- Ta3V7Ge6 in P-62m: DFT (PBEsol) formation energy per atom -0.43 eV per atom
- BaCaRuO4 in I4mm, under biaxial strain of -2% in the (001) plane: CHGNet 0.3.0 (machine-learned potential) strain energy 5.022 meV per atom, average in-plane normal stress (+ tensile, − compressive) -2.980 GPa
- Ta5NbN6 in Cm: r2SCAN meta-GGA formation energy per atom -1.37 eV per atom
- CuCoPtNi in Pmmm: DFT (PBEsol) DOS within ~0.2 eV of EF 1.366 states/eV per atom, spin polarisation near the Fermi level -65.54 %, maximum atom-resolved spin moment 1.795 μ_B